Simulation summary

compound & space group & theory & result \\
\hline
KPb2NpBr8 & P2/m & r2SCAN+U & EFG Vzz (K) 0.50 ×10²¹ V/m²; K-site field-gradient asymmetry parameter 0.65; magnitude of the K quadrupole coupling constant 0.734 MHz; highest nuclear quadrupole resonance frequency of potassium 0.392 MHz; EFG Vzz (Pb) -7.79 ×10²¹ V/m²; Pb-site field-gradient asymmetry parameter 0.43 \\
ordered Rb0.5K0.5GaF4 & I-4, #82 & r2SCAN & EFG Vzz (Rb) 0.027 ×10²¹ V/m²; Rb-site field-gradient asymmetry parameter 0.00; magnitude of the Rb quadrupole coupling constant 0.086 MHz; highest nuclear quadrupole resonance frequency of rubidium 0.043 MHz; EFG Vzz (K) -0.23 ×10²¹ V/m²; K-site field-gradient asymmetry parameter 0.00 \\
Rb2Cu3FeF12 & P1, #1 & r2SCAN+U & EFG Vzz (Fe) 3.69 ×10²¹ V/m²; Fe-site field-gradient asymmetry parameter 0.74 \\
Ca2FeN2 & C2/m, #12 & r2SCAN & EFG Vzz (Fe) -10.7 ×10²¹ V/m²; Fe-site field-gradient asymmetry parameter 0.96 \\